DFT results

formula  space group  system  theory  remark  result  experimental value
trigonal RhKSe2(11-20) surface  P-3m1  9.6 Å thick film  DFT (PBEsol)  doubtful: the gap is so narrow that the bands may be crossed or inverted  calculated E_gap 0.13 eV  -
Y3PtAuAgIn3  P3  neutral Ag-on-In antisite, 27-atom cell  hybrid DFT (HSE06)  doubtful  DOS near E_F (about ±0.4 eV) 0.394 states/eV per atom  -
ScRh4  I4/m  (110) surface, 8.6 Å film  DFT (r2SCAN)  -  calculated E_gap 0.00 eV  -
monoclinic ordered CdS0.6Se0.4  C2  neutral Cd-site vacancy (site 1 of 3), cell size N_atoms = 30  hybrid DFT (HSE06)  -  calculated widest band gap in the vicinity of the Fermi level 1.873 eV; calculated energy gap between occupied and unoccupied states 1.873 eV  -
cubic CrV(111) surface  Fd-3m  10.0 Å thick film  DFT (PBEsol)  -  work function φ 4.14 eV  -
K2Sc2Bi2Se  I4/mmm  neutral Sc vacancy, 35-atom cell  DFT (LDA)  doubtful: the cell, or its vacuum, may be too small for this result  DOS near E_F (about ±0.4 eV) 0.320 states/eV per atom  -
tetragonal FeMn4Ti5(101) surface  P4/mmm  8.6 Å thick film  DFT (PBEsol)  -  net magnetic moment μ 0.43 μ_B/atom  -
tetragonal In2AgNaTe4(100) surface  I-42m  9.6 Å thick film  DFT (PBEsol)  -  surface formation energy 0.51 J/m2  -
rhombohedral NiRhTi2Sb2(11-20) surface  R3m  4.2 Å thick film  PBEsol+DMFT  -  max. long-lived d moment (PM state) 0.411 μ_B; maximum instantaneous local moment of a d shell 1.660 μ_B; quasiparticle mass enhancement factor m*/m_b 1.308  -
monoclinic ordered Sn0.375Ge0.5625Si0.0625  Cm  -  DFT (r2SCAN)  -  DOS near E_F (about ±0.4 eV) 0.094 states/eV per atom  -
hexagonal CuCoSr2P2  P-6m2  -  MACE-MPA-0 (machine-learned potential)  -  ΔE_f -0.74 eV per atom  -
Sn3Si3C4Ge2  Cm  -  DFT (LDA)  -  DOS near E_F (about ±0.4 eV) 0.142 states/eV per atom  -
TiVO4  C2/m  (001) surface, 12.3 Å film  PBEsol+DMFT  -  calculated E_gap 0.71 eV  -
monoclinic Sb8Te3  C2/m  neutral N interstitial, cell size N_atoms = 33  r2SCAN+D3(BJ)  -  maximum displacement of a host atom from its unrelaxed position 0.719 Å  -
trigonal ordered Sc0.125In0.125Al0.75N  P3m1  neutral Sc-on-In antisite, pure-element reservoirs, 64-atom supercell  DFT (r2SCAN)  -  E_form -4.10 eV  -
monoclinic Tl2MgCl4(100) surface  C2/m  11.6 Å thick film  hybrid DFT (HSE06)  -  conduction band minimum below the vacuum level 2.68 eV  -
rhombohedral HfZnN2  R-3m  -  PET-OMat-S (machine-learned potential)  -  average volume per atom 14.0 A^3/atom  -
hexagonal AlB2  P6/mmm  Si at the Al position, substituted fraction x = 1/8  hybrid DFT (HSE06)  -  ΔE_sub 2.16 eV  -
AgH2SO5  P-1  neutral H vacancy (site 1 of 2), 36-atom cell, from the pure elements  hybrid DFT (HSE06)  doubtful: it includes the strain energy of another functional's geometry  E_form 1.28 eV  -
cubic IrCr2  Fd-3m  neutral Cr-site vacancy, 24-atom supercell, Ir-rich conditions  DFT (PBEsol)  -  E_form 0.88 eV  -
tetragonal La4Ge2As  I-42d  Ga at the Ge position, substituted fraction x = 1/8  hybrid DFT (HSE06)  -  ΔE_sub 0.89 eV  -
chalcopyrite GaCuS2  -  Zr at the Cu position, substituted fraction x = 1/8  SCAN  doubtful: the moment doesn't fit the electron count, so bands are partly filled on this k-mesh  calculated widest band gap in the vicinity of the Fermi level 0.745 eV; calculated energy gap between occupied and unoccupied states 0.000 eV  undoped GaCuS2 (chalcopyrite, I-42d): band gap 2.43 eV (300 K)
tetragonal NiCoCaGe2  I-4m2  Fe at the Co position, substituted fraction x = 1/5  hybrid DFT (HSE06)  -  DOS near E_F (about ±0.4 eV) 0.309 states/eV per atom; spin polarization P close to the Fermi level 15.70 %; total magnetization of the cell 10.31 μ_B; maximum site-projected spin moment 3.222 μ_B  -
fcc Rh  -  Pb on a lattice site, substituted fraction x = 1/27  HISS  doubtful: the cell isn't fully relaxed  DOS near E_F (about ±0.4 eV) 0.838 states/eV per atom  -
GaAlSeS  P3m1  -  M06-SX  -  calculated E_gap 2.33 eV  -
AsNF2  Cmc21  -  HSE06+D3  -  average volume per atom 15.6 A^3/atom  -
monoclinic NiPt2Fe3  C2/m  -  DFT (r2SCAN)  -  DOS near E_F (about ±0.2 eV) 0.575 states/eV per atom; spin polarization P close to the Fermi level -48.19 %; shear modulus (VRH average) 74.44 GPa; isotropic Young's modulus in the Voigt–Reuss–Hill (VRH) scheme 199.1 GPa; maximum site-projected spin moment 3.179 μ_B; polycrystalline Poisson's ratio ν (Hill average) 0.337  -
tetragonal TiScO  P4/nmm  neutral Sc-site vacancy, cell size N_atoms = 24  v2-sregTM  -  DOS near E_F (about ±0.4 eV) 0.680 states/eV per atom  -
triclinic CrInBF6  P1  -  RS-DDH  -  calculated widest band gap in the vicinity of the Fermi level 5.456 eV; calculated energy gap between occupied and unoccupied states 5.456 eV; maximum site-projected spin moment 3.698 μ_B  -
tetragonal InRh2Zr2(100) surface  P4/mbm  3.7 Å thick film  r2SCAN+D3(BJ)-ATM+SOC  -  work function φ 3.64 eV  -
tetragonal Zn5NiPd  P4/mmm  Fe at the Ni position, substituted fraction x = 1/4  hybrid DFT (HSE06)  doubtful  total magnetization of the cell 2.843 μ_B  -
monoclinic SnTaZr2Se8  Pm  two-dimensional crystal, 2 monolayers  HSE06+D3(BJ)  -  DOS near E_F (about ±0.2 eV) 0.216 states/eV per atom  -